DFT results

formula, method, separation work [J m-2], closest atomic contact across the interface [angstrom], interface dipole Δ [eV]
film of CoCr2O4(111) on Be2C(111), r²SCAN+rVV10, 1.23, 1.53, 1.05
P-3m1 MgO2H2(0001) on I-42d CuInS2(101), r²SCAN+rVV10, 0.202, 2.52, -0.209